DFT results

RbSb(SO4)2 (R32) / DFT-r2SCAN / volume: 15.4 Å³ per atom
Br2 I1 Li2 Rb1 (P21/m, #11) / r2SCAN+rVV10 / m_e* (DOS): 0.37 m_0 / effective density of states in the conduction band at 300 K: 5.7e+18 cm^-3 / energy difference between the first and second conduction bands: 0.63 eV / valence-band hole effective mass: 1.9 m_0 / m*_DOS,h: 2.7 m_0 / effective density of states in the valence band at 300 K: 1.1e+20 cm^-3
Ba3 Sb4 Zn2 (C2/m, #12) / r2SCAN+rVV10 / R(450 nm): 43 % / R(550 nm): 44 % / R(633 nm): 41 % / R(650 nm): 40 %
P2 S8 Zr1 (P-4n2, #118) / r2SCAN+rVV10 / 4d-projected electron count per Zr site in the occupied bands: 2.7 / 3p-projected electron count per P site in the occupied bands: 2.8 / 3p-projected electron count per S site in the occupied bands: 4.4 / VBM-referenced center of mass of the occupied S 3p partial DOS: -2.92 eV
In1 O6 Sr2 Ta1 (I4/m, #87) / r2SCAN with spin–orbit coupling / spin splitting of the valence band: 0.00 meV / coefficient α of the SOC-induced valence-band spin splitting: 0.00 eV Å / CB spin splitting: 0.00 meV / conduction band spin splitting parameter α_c: 0.00 eV Å
La1 Pt2 Sr1 (P21/m, #11) / DFT-r2SCAN / unscreened Drude plasma frequency ħω_p: 3.62 eV / smallest principal Drude plasma energy ħω_p: 3.35 eV / lowest plasmon energy: 10.56 eV / α_s (opaque sample): 52 % / daylight transmission at 10 nm thickness: 27 % / spectral width of the hyperbolic regime: 0.00 eV
Ca6Si2Sb (Immm) / DFT-r2SCAN / DOS at E_F: 0.34 per eV per atom
B14 Ba4 O31 Pb2 Zn4 (P1, #1) / DFT-r2SCAN / 5p-projected electron count per Ba site in the occupied bands: 5.9 / VBM-referenced center of mass of the occupied Ba 5p partial DOS: -10.70 eV / 6s-projected electron count per Pb site in the occupied bands: 1.8 / VBM-referenced center of mass of the occupied Pb 6s partial DOS: -5.38 eV / 6p-projected electron count per Pb site in the occupied bands: 1.0 / VBM-referenced center of mass of the occupied Pb 6p partial DOS: -2.76 eV
Au4 Sb2 Sr3 (C2/m, #12) / r2SCAN+rVV10 / 5d-projected electron count per Au site in the occupied bands: 9.8 / gold 5d band centre (filled states only, Fermi level at zero): -4.36 eV / 5s-projected electron count per Sb site in the occupied bands: 1.8 / antimony 5s band centre (filled states only, Fermi level at zero): -9.29 eV / 5p-projected electron count per Sb site in the occupied bands: 4.4 / antimony 5p band centre (filled states only, Fermi level at zero): -2.41 eV
Fr2 O8 Pt3 (C2/m, #12) / DFT-r2SCAN / Pt–O nearest-neighbor distance: 1.97 Å / Fr–O nearest-neighbor distance: 2.90 Å
Ca1 Se2 Sr1 (R-3m, #166) / r2SCAN+rVV10 / average atomic basin volume of strontium from Bader analysis: 19.1 Å^3 / average atomic basin volume of calcium from Bader analysis: 14.1 Å^3 / average atomic basin volume of selenium from Bader analysis: 39.5 Å^3
Hf1 In1 K1 Te3 (P21/m, #11) / r2SCAN+rVV10 / formation energy per atom: -0.88 eV atom⁻¹
Cr1 Rb1 Se2 (R-3m, #166) / r2SCAN+rVV10 / saturation magnetisation μ_0M_s: 0.36 T
Ga2 Pd1 Pt3 (Pmc21, #26) / DFT-r2SCAN / average atomic basin volume of palladium from Bader analysis: 15.5 Å^3 / average atomic basin volume of platinum from Bader analysis: 17.7 Å^3 / average atomic basin volume of gallium from Bader analysis: 10.2 Å^3
Ag1 Cu3 (R-3m, #166) / DFT-r2SCAN / ε′(633 nm): -12 / ε_2 at 633 nm: 6.6
Th2Ge (I4/mcm) / DFT-r2SCAN / average Bader charge of Th: 0.74 e / average Bader charge of Ge: -1.47 e
Cs2FeO4 (cesium ferrate(VI)) (Pnma, #62) / r2SCAN+U / elastic constant C44: 12.5 GPa / elastic constant C55: 13.1 GPa / elastic constant C66: 12.7 GPa
Al8 Fe4 Th1 (I4/mmm, #139) / DFT-r2SCAN / Th-site V_zz: 24.2 ×10²¹ V/m² / η_Q(Th): 0.00 / magnitude of e²qQ/h at the Th site: 1820 MHz / highest Th NQR frequency: 546 MHz / Fe-site V_zz: -2.27 ×10²¹ V/m² / η_Q(Fe): 0.32
ZrTe2 (zirconium ditelluride) (R-3m, #166) / r2SCAN+rVV10 / daylight transmission at 10 nm thickness: 63 % / spectral width of the hyperbolic regime: 0.13 eV / mean imaginary dielectric constant ε₂ due to interband transitions at wavelengths of 800 to 2500 nm: 14
FePS (Pmn21) / DFT-r2SCAN / 3d-projected electron count per Fe site in the occupied bands: 6.9 / iron 3d band centre (filled states only, Fermi level at zero): -2.29 eV / 3p-projected electron count per P site in the occupied bands: 3.4 / phosphorus 3p band centre (filled states only, Fermi level at zero): -4.27 eV / 3p-projected electron count per S site in the occupied bands: 4.4 / sulfur 3p band centre (filled states only, Fermi level at zero): -5.10 eV
O10 Sn3 Ti2 (Cmm2, #35) / DFT-HSE06 / theoretical bandgap: 3.59 eV
Ba2 Cu3 Li1 O6 (Fmmm, #69) / DFT-r2SCAN / a-axis hole effective mass: 27 m_0
Co5 Pt1 (P4/mmm, #123) / DFT-r2SCAN / saturation magnetisation μ_0M_s: 1.63 T / DOS spin polarization at E_F: -65 %
Nb1 Ni5 Pt6 (Cmmm, #65) / DFT-r2SCAN / theoretical band-gap energy (incl. SOC): 0.00 eV
Ag1 Gd3 Ge1 S7 (P63, #173) / DFT-r2SCAN / energy above the hull (EAH): 0.0 meV per atom / cohesive energy (E_coh): 4.90 eV atom⁻¹ / crystal density: 5.69 g cm⁻³
Ag1 Eu1 (Pnma, #62) / DFT-r2SCAN / maximum ρλ over the transport axes: 27.8 ×10⁻¹⁶ Ω m² / spin polarisation of the current: -24 %
Ca1 Cl2 H6 N2 (Imma, #74) / r2SCAN+rVV10 / energy spacing of the two uppermost valence bands: 0.35 eV
Fe1 Sc1 Si2 Ti1 (C2/m, #12) / DFT-r2SCAN / 3p-projected electron count per Si site in the occupied bands: 3.1 / silicon 3p band centre (filled states only, Fermi level at zero): -3.33 eV
At1 O1 Tl3 (P63/mmc, #194) / r2SCAN+rVV10 / m_e* in the ab plane: 0.16 m_0 / conduction-band effective mass along c: 2.1 m_0
Ni1 Pt1 Ru1 V1 (Pmmm, #47) / DFT-r2SCAN / interband part of Im ε(ω) at a photon energy of 0.5 eV: 50 / interband part of Im ε(ω) at a photon energy of 0.75 eV: 39 / interband part of Im ε(ω) at a photon energy of 1 eV: 40 / interband part of Im ε(ω) at a photon energy of 1.25 eV: 45 / interband part of Im ε(ω) at a photon energy of 1.5 eV: 52 / interband part of Im ε(ω) at a photon energy of 2 eV: 49
Ag3 Cl6 I2 Mo1 (C2/m, #12) / r2SCAN+U+rVV10 / saturation magnetisation μ_0M_s: 0.037 T / DOS spin polarization at E_F: 95 %
Cu2 Mn3 O24 P6 V1 (P1, #1) / r2SCAN+U / volume: 11.8 Å³ per atom